Within PBEsol+D3(BJ), Hg_Zn in CdZnO2 in P-4m2, No. 115 (substituted fraction x = 1/8) (remark: doubtful: it includes the strain energy of another functional's geometry) is found to have a substitution energy of 2.5 eV. Sc_Mg in MgPt3O6 in Cmmm, No. 65 (substituted fraction x = 1/4) was studied in AM05 (remark: doubtful: it includes the strain energy of another functional's geometry), where its substitution energy equals -1.7 eV. Within r2SCAN, Rb substituting for Cs in Cs2Sb2Al2O7 in P-3m1 (1 in 6) is found to have a substitution energy of 0.0 eV. Within PET-MAD-S 1.6 (machine-learned potential), Lu_Y in Mg3Y3CuZnAl in P-6, No. 174 (substituted fraction x = 1/9) is found to have a substitution energy of 0.2 eV. Within r2SCAN-L, Cr_Mo in MoNiP in Pnma, No. 62 (substituted fraction x = 1/8) (remark: doubtful: it includes the strain energy of another functional's geometry) is found to have a substitution energy of -0.1 eV. In_Zn (site 2 of 3) in Zn2SiO4-V (substituted fraction x = 1/8) was studied in r2SCAN, where its substitution energy equals 2.2 eV. Within LDA, Ga_In (site 1 of 3) in CoIn6 in P4/mmm, No. 123 (substituted fraction x = 1/24) (remark: doubtful: it includes the strain energy of another functional's geometry) is found to have a substitution energy of 0.1 eV. Within optPBE-vdW, Rb_Ba in Ba2ScRuO6 in Fm-3m, No. 225 (substituted fraction x = 1/6) (remark: not the ground state; doubtful: it includes the strain energy of another functional's geometry) is found to have a substitution energy of 3.8 eV. Within SCAN, Hf substituting for W in ZrNbW4 in F-43m (1 in 16) (remark: doubtful: it includes the strain energy of another functional's geometry) is found to have a substitution energy of 0.2 eV. Y_Lu in LuCuSi in P6_3/mmc, No. 194 (substituted fraction x = 1/8) was studied in r2SCAN, where its substitution energy equals -0.1 eV. Na substituting for Ca in Ca3AlO in Pm-3m (1 in 24) was studied in r2SCAN (remark: doubtful), where its substitution energy equals 1.2 eV. Zn_Au in KAuSe in Cmcm, No. 63 (substituted fraction x = 1/8) was studied in PBEsol, where its substitution energy equals 1.2 eV. Mg_Bi (3-fold site) in pilsenite (Bi4Te3) (substituted fraction x = 1/16) was studied in r2SCAN+D3(BJ), where its substitution energy equals 0.6 eV. Within LDA, In_Zn (6-fold site) in Ti3Zn3N in Fd-3m, No. 227 (substituted fraction x = 1/12) (remark: doubtful: it includes the strain energy of another functional's geometry) is found to have a substitution energy of 0.5 eV. Within MS0, Al_Si in Ta2RuSi2 in C2/m, No. 12 (substituted fraction x = 1/12) (remark: doubtful: it includes the strain energy of another functional's geometry) is found to have a substitution energy of 0.6 eV. Within PBEsol, Zn_Al in HfGaAl2 in I4/mmm, No. 139 (substituted fraction x = 1/18) is found to have a substitution energy of 0.5 eV.